Simulation summary

DFT-PBEsol gives Al2ZrHf in No. 38 a Poisson's ratio (Hill average) of 0.241, a longitudinal speed of sound in a polycrystal of 5.514 km/s, a transverse speed of sound in a polycrystal of 3.221 km/s and an elastic Debye temperature of 399.6 K.

DFT-PBEsol predicts that Cu4NiTa in No. 216 has a Poisson's ratio (Hill average) of 0.315, a longitudinal speed of sound in a polycrystal of 5.295 km/s, a transverse speed of sound in a polycrystal of 2.752 km/s and an elastic Debye temperature of 398.8 K.

DFT-r2SCAN predicts that zinc-blende BeSe in F-43m has a Poisson's ratio (Hill average) of 0.215, a longitudinal speed of sound in a polycrystal of 6.056 km/s, a transverse speed of sound in a polycrystal of 3.647 km/s and an elastic Debye temperature of 464.8 K.

DFT-PBEsol gives RuCa4 in No. 221 a Poisson's ratio (Hill average) of 0.281, a longitudinal speed of sound in a polycrystal of 4.322 km/s, a transverse speed of sound in a polycrystal of 2.385 km/s and an elastic Debye temperature of 246.3 K.

DFT-PBEsol predicts that SnPtNb6 in No. 200 has a Poisson's ratio (Hill average) of 0.344, a longitudinal speed of sound in a polycrystal of 5.272 km/s, a transverse speed of sound in a polycrystal of 2.567 km/s and an elastic Debye temperature of 330.8 K.

DFT-r2SCAN predicts that MgLu3O in Pm-3m has a Poisson's ratio (Hill average) of 0.219, a longitudinal speed of sound in a polycrystal of 4.122 km/s, a transverse speed of sound in a polycrystal of 2.473 km/s and an elastic Debye temperature of 297.2 K.

DFT-r2SCAN predicts that Fe2NiPd in Cmmm has a Poisson's ratio (Hill average) of 0.316, a longitudinal speed of sound in a polycrystal of 5.559 km/s, a transverse speed of sound in a polycrystal of 2.883 km/s and an elastic Debye temperature of 413.6 K.

BEEF-vdW predicts that PbRhZrLi in No. 216 has a Poisson's ratio (Hill average) of 0.301, a longitudinal speed of sound in a polycrystal of 4.301 km/s, a transverse speed of sound in a polycrystal of 2.296 km/s and an elastic Debye temperature of 292.0 K.

DFT-PBEsol gives Pt7Sn in Fm-3m a Poisson's ratio (Hill average) of 0.393, a longitudinal speed of sound in a polycrystal of 4.117 km/s, a transverse speed of sound in a polycrystal of 1.729 km/s and an elastic Debye temperature of 233.3 K.

DFT-PBEsol gives AgCuMo6 in No. 200 a Poisson's ratio (Hill average) of 0.336, a longitudinal speed of sound in a polycrystal of 5.975 km/s, a transverse speed of sound in a polycrystal of 2.973 km/s and an elastic Debye temperature of 403.3 K.

DFT-r2SCAN predicts that TlRhTiMg in No. 216 has a Poisson's ratio (Hill average) of 0.423.

DFT-PBEsol gives GaAsO4 in F-43m a Poisson's ratio (Hill average) of 0.399, a longitudinal speed of sound in a polycrystal of 6.967 km/s, a transverse speed of sound in a polycrystal of 2.862 km/s and an elastic Debye temperature of 347.6 K.